Compound & System & Theory & Remark & Result \\
\hline
GeSe glass & reaction Ge-Se + H2 → Ge-H + H-Se of one molecule with one Ge-Se bond, at one 2.48 Å bond picked for a low transition state, with the attacked Ge bonded to 2 Se and 2 Ge, and the leaving Se to 2 Ge at an angle of 86° to the bond, with the molecule beside it, before it reacts & r²SCAN+rVV10 & a learned potential made the glass & Bader effective charge of the Ge being attacked 0.44 e; Bader charge on the leaving Se atom -0.54 e; Bader charge of the molecule-derived attacking H 0.02 e; QTAIM charge of the transferred H atom -0.05 e \\
GeO2 glass & reaction Ge-O + NH3 → Ge-NH2 + H-O of one molecule with one Ge-O bond, at one 1.76 Å bond picked for a low product, with the attacked Ge bonded to 4 O, and the leaving O to 2 Ge at an angle of 142° to the bond, before the molecule comes & r²SCAN+rVV10 & a learned potential made the glass & Bader effective charge of the Ge being attacked 2.54 e; Bader charge on the leaving O atom -1.26 e \\
amorphous GeSe2 & reaction Ge-Se + HF → Ge-F + H-Se of one molecule with one Ge-Se bond, at one 2.56 Å bond picked for a low transition state, with the attacked Ge bonded to 2 Se, and the leaving Se to 2 Ge at an angle of 111° to the bond, before the molecule comes & r²SCAN+rVV10 & a learned potential made the glass & Bader effective charge of the Ge being attacked 0.72 e; Bader charge on the leaving Se atom -0.56 e \\
GeS2 glass & reaction Ge-S + H2 → Ge-H + H-S of one molecule with one Ge-S bond, at one 2.26 Å bond picked as typical, with the attacked Ge bonded to 4 S, and the leaving S to 2 Ge at an angle of 82° to the bond, with the molecule beside it, before it reacts & r²SCAN+rVV10 & a learned potential made the glass & Bader effective charge of the Ge being attacked 1.39 e; Bader charge on the leaving S atom -0.71 e; Bader charge of the molecule-derived attacking H 0.00 e; QTAIM charge of the transferred H atom -0.02 e \\